Computed values

YSc (P-3m1) | r²SCAN | saturation magnetic polarisation J_s: 0.27 T | Fermi-level spin polarization: 1 %
Cr2MnCo (F-43m) | r²SCAN | saturation magnetic polarisation J_s: 0.95 T | Fermi-level spin polarization: 87 %
Gd2W2O7 (I41/a) | r2SCAN+U | saturation magnetic polarisation J_s: 1.49 T
Co17Ni12 (I-43m) | r²SCAN | saturation magnetic polarisation J_s: 1.48 T | Fermi-level spin polarization: -72 %
Hf2VSe6 (C2/m) | r2SCAN+rVV10 | saturation magnetic polarisation J_s: 0.063 T | Fermi-level spin polarization: 66 %
Rb4CaPu3O12 (Im-3m) | r²SCAN | saturation magnetic polarisation J_s: 0.22 T
HfNbTe4 (P-3m1) | r2SCAN+rVV10 | saturation magnetic polarisation J_s: 0.035 T | Fermi-level spin polarization: -1 %
Sr2Ni(PO4)2 (P21/c) | r2SCAN+U | saturation magnetic polarisation J_s: 0.045 T